{"formula": "CCuNbO5", "sg": "C2/m, monoclinic", "xc": "r2SCAN+rVV10", "theoretical density [g/cm³]": 4.00, "E_hull (compound itself excluded from the hull) [meV/atom]": 142, "cohesive energy Ec [eV per atom]": 5.88}
{"formula": "Be2Cu2GeO5", "sg": "P2/c, monoclinic", "xc": "DFT-r2SCAN", "theoretical density [g/cm³]": 4.67, "E_hull (compound itself excluded from the hull) [meV/atom]": 107, "cohesive energy Ec [eV per atom]": 5.14, "density of states at the Fermi level [per eV per atom]": 0.03}
{"formula": "Bi2CaO6Si", "sg": "P42/mcm, tetragonal", "xc": "DFT-r2SCAN", "theoretical density [g/cm³]": 6.20, "E_hull (compound itself excluded from the hull) [meV/atom]": 154, "cohesive energy Ec [eV per atom]": 4.97}
{"formula": "GdV", "sg": "P-3m1, trigonal", "xc": "DFT-r2SCAN", "theoretical density [g/cm³]": 6.81, "E_hull (compound itself excluded from the hull) [meV/atom]": 112, "cohesive energy Ec [eV per atom]": 4.23, "density of states at the Fermi level [per eV per atom]": 0.80}